Compound  System  Functional  Remark  Result
gaseous SiCl3(OPh)  name: trichloro(phenoxy)silane  binary-encounter-Bethe (BEB) theory on G0W0 levels//ωB97X-D3(BJ)  this method missed its lab check  σ_max (total electron-impact ionization) 27.2 Å²
amorphous phase of In-Ga-Zn-O with 10:1:1 cation stoichiometry  In atom (with a share of the trapped electrons; neighbours O at 2.14, 2.15, 2.17 and 2.30 Å; nearest metal In at 3.00 Å; 1.72 Å from the defect) at an O vacancy (charge 0; the missing O was bonded to 4 In; nearest metals In at 1.7 Å, In at 2.0 Å, In at 2.5 Å, In at 2.9 Å and Zn at 3.7 Å)  DFT-r2SCAN  a learned potential made the glass  ns(defect) − ns(no defect) within the same atom's sphere 0.07
amorphous In-Ga-Zn oxide (In:Ga:Zn = 5:1:6)  O atom (bonded to 3 In and 1 Zn; 3.71 Å from the defect) at interstitial H (charge -1; as a hydroxyl; nearest metals Zn at 2.4 Å, In at 2.4 Å, Zn at 2.4 Å, In at 2.5 Å and Zn at 2.9 Å)  DFT-r2SCAN  such values missed their lab check; a learned potential made the glass; the structure isn't a minimum in HSE06; it may ionize in a larger cell; metals trap two of the electrons, and in HSE06 such forms are almost never as stable as charge +1; the sign means little, as η is near 1  ¹⁷O quadrupole coupling constant (C_Q) 2.04 MHz; quadrupole asymmetry parameter η 0.98
half-reaction [WO2F3(H2O)]⁻(aq) + e⁻ ⇌ [WOF3(OH)2]²⁻(aq)  -  r²SCAN-D4/SMD//B3LYP-D4 with 12 explicit outer waters  the method's mean absolute error on like measurements is 0.30 V  standard reduction potential vs. SHE -1.30 V